Computed values

Within r2SCAN-D4/SMD//B3LYP-D4, In-P bond oxidation by H2O2 + H3O⁺ (aqueous, In(OH)2(H2O)-PH2 cluster as a model for InP) (stepwise oxidation mechanism, with 3 additional explicit waters, etchant as a preformed complex at 1 M) (remark: this method missed its lab check; no saddle was found, so a constrained structure stands in for it; includes the metal's uptake of water; the metal may hold too few waters) is found to have a Gibbs energy of the second transition state relative to the separated reactants (In-O forms, 25 °C) of -335.7 kJ/mol.
gaseous InEt2(hmds) (name: (bis(trimethylsilyl)amido)diethylindium (INCA-1)) was studied in ωB97M-V//ωB97X-D3(BJ), where its N 2p share of the orbital emptied by vertical ionization equals 62 %, its C 2p share of the orbital emptied by vertical ionization equals 28 %, its C 2s share of the orbital emptied by vertical ionization equals 4 % and its root-mean-square radius of the orbital emptied by vertical ionization equals 2.1 Å.
The Cu-S complex (substitutional Cu and off-center substitutional S on two Al sites) in Al (aluminum) (Fm-3m, cubic) (108 atoms in the defect-free supercell) was studied in DFT (r2SCAN) (remark: not checked against measurements; may include binding to the vacancy beside S; may not be converged with the k-mesh; only an order of magnitude, with no vibrational entropy), where its log10 of the equilibrium pairing constant (the pairs' concentration over the product of the lone atoms', all per host atom, in dilute solution at 100 °C) equals 2.1 and its log10 of the equilibrium pairing constant (the pairs' concentration over the product of the lone atoms', all per host atom, in dilute solution at 400 °C) equals 1.6.
Within LC-ωPBE-D3(BJ)/SMD//B3LYP-D4, the aqueous cleavage of the Si-O bond of Si(OH)2-O in the ring Si(OH)2O(SiH2O)4 (a cluster model of SiO2) by OH⁻ (3 further explicit waters, etchant at 1 mol/L, associative path) (remark: this method missed its lab check) is found to have a Gibbs energy barrier at 25 °C (largest rise from the reactants or any minimum reached first) of 65.4 kJ/mol and a log10 of the Eyring rate per bond in s⁻¹ (25 °C, 1 mol/L of etchant) of 1.3.
A Ti atom (bonded to 5 N at 2.00 to 2.15 Å and 1 C at 2.15 Å; bonded to the added C; in the electrode's outer plane) at C on O's site (in the electrode's outer plane) in a stack of TiN(001)/a-HfO2/TiN(001) stack with 5.2 extra O atoms per nm² was studied in LAK ΔSCF on r2SCAN geometries (remark: atoms' shifts narrowly missed their lab check; one small model of the interface; the stack has a lower, rebuilt form; includes a wider rearrangement of the stack; atoms move off their sites), where its core-level Ti 2p3/2 binding energy (from the Fermi level, calibrated to one measured line) equals 455.41 eV and its core-level Ti 2p binding-energy shift (relative to the mean line inside the electrode without the defect) equals 0.48 eV.
Within DFT (r2SCAN), an In atom (neighbours O at 2.09, 2.16, 2.23, 2.25, 2.26 and 2.28 Å; nearest metal Ga at 3.09 Å; 4.36 Å from the defect) at an O vacancy (charge +1; the missing O was bonded to 1 In and 2 Ga; nearest metals Ga at 1.9 Å, In at 2.6 Å, Ga at 2.8 Å, In at 3.2 Å and Ga at 3.5 Å) in amorphous mixed oxide of indium, gallium and zinc in the atomic proportions 2:3:1 (remark: a learned potential made the glass; it may ionize in a larger cell; this form is never the stable one in HSE06) is found to have a net s spin on the atom (in its PAW sphere) of 0.006 electrons, a net p spin on the atom (in its PAW sphere) of 0.000 electrons and a net d spin on the atom (in its PAW sphere) of 0.000 electrons.
Within optB88-vdW//rev-vdW-DF2, the CHCCHCHC* fragmentation step giving CCHCHC* + CH* on an W(110) slab (remark: not checked against measurements) is found to have a reaction energy (each species adsorbed separately) of -0.33 eV.
Within transition-state theory on RPBE//r2SCAN+rVV10, the reaction GeH4(g) → GeH3* + H* (dissociative adsorption) at the two atoms of the upper terrace's last dimer (bare Si and bare Si) on otherwise H-covered Si(001)-2×1 with rebonded SB steps (4.73 nm² cell) (remark: r2SCAN+rVV10 missed its lab check on barriers) is found to have a log10 of the rate of crossing the barrier in s⁻¹ (from the gas at 1 Torr, per free site, 400 °C) of -0.3, a log10 of the rate of crossing the barrier in s⁻¹ (from the gas at 1 Torr, per free site, 600 °C) of 0.5, a log10 of the rate of crossing the barrier in s⁻¹ (from the gas at 1 Torr, per free site, 800 °C) of 1.0 and a log10 of the rate of crossing the barrier in s⁻¹ (from the gas at 1 Torr, per free site, 1000 °C) of 1.4.